DFT results

crystal & space group & case & functional & energy relative to the unstrained cell [meV/atom] & uniaxial stress, positive in tension [GPa] \\
\hline
Zn4GeSiO8 & I-4 & +2% uniaxial strain along [110] & MACE-MPA-0+D3(BJ) (machine-learned potential) & 1.506 & 2.053 \\